| compound | symmetry | case | functional | EA [eV] |
|---|---|---|---|---|
| Cd2ZnSeTe2 | Imm2 | (010) surface, 4.3 Å film | DFT (LDA) | 3.90 |